{"formula": "BiO₅SbSi", "sg": "Cm, no. 8", "xc": "CAM-B3LYP", "remark": "doubtful: it includes the strain energy of another functional's geometry", "mixing enthalpy with respect to Cmc21 Bi₂SiO₅ and Cmc21 Sb₂SiO₅ [meV per atom]": 3.474}